formula & symmetry & theory & remark & energy relative to the P212121 phase [meV atom⁻¹] \\
\hline
GeH4 & Cmcm & r²SCAN & doubtful: it includes the strain energy of another functional's geometry & 244.3 \\
UO3 & Pm-3m & SevenNet-0 (machine-learned potential) & - & -65.14 \\